DFT results

crystal  theory  remark  result
TiO<sub>2</sub>(100) (P4<sub>2</sub>/mnm) with an IrO<sub>2</sub>(110) overlayer, lattice match 3  r2SCAN+rVV10 with HSE06 band edges  this method failed a lab check: a barrier's change between two metals on one substrate  barrier height Φ<sub>Bn</sub> 1.20 eV; barrier height Φ<sub>Bp</sub> 2.17 eV
ZrSiSe/1L PtS<sub>2</sub>  r2SCAN+rVV10  -  ideal work of separation (unrelaxed) 0.281 J/m²; vertical separation d<sub>z</sub> at the interface 3.29 angstrom; WF of the contact 4.89 eV; change in E<sub>vac</sub> after adding the 2D layer 0.218 eV
Si(100) with a Ti<sub>2</sub>InN(0001) overlayer  r2SCAN+rVV10 with HSE06 band edges  this method failed a lab check: a barrier's change between two metals on one substrate  barrier height Φ<sub>Bn</sub> 0.543 eV; barrier height Φ<sub>Bp</sub> 0.573 eV
Ag(100)/1L SnSe  r2SCAN+rVV10  -  ideal work of separation (unrelaxed) 0.891 J/m²; vertical separation d<sub>z</sub> at the interface 2.64 angstrom; WF of the contact 4.28 eV; change in E<sub>vac</sub> after adding the 2D layer -0.266 eV
film of La<sub>2</sub>BiO<sub>2</sub>(101) on NiB(111)  r2SCAN+rVV10  -  work of separation 1.93 J/m²; smallest cross-interface atomic separation 1.41 angstrom; contact potential difference Φ(film) − Φ(substrate) -3.65 eV
RuSn on amorphous Al2O3  r2SCAN with HSE06 band edges  a learned potential made the glass; doubtful  barrier height Φ<sub>Bp</sub> 4.00 eV
hexagonal BN(0001) with a MgPd(110) overlayer  r2SCAN+rVV10 with HSE06 band edges  this method failed a lab check: a barrier's change between two metals on one substrate  barrier height Φ<sub>Bn</sub> 2.31 eV; barrier height Φ<sub>Bp</sub> 3.21 eV
Tl<sub>2</sub>BeF<sub>4</sub>(001) with a tetragonal YSi<sub>2</sub>(101) overlayer  r2SCAN+rVV10 with HSE06 band edges  this method failed a lab check: a barrier's change between two metals on one substrate  barrier height Φ<sub>Bn</sub> 1.22 eV; barrier height Φ<sub>Bp</sub> 3.84 eV